Simulation summary

At the HSE06 level, C15 ZrV₂ (space group Fd3̄m) shows a formation energy per atom of 0.1 eV atom⁻¹.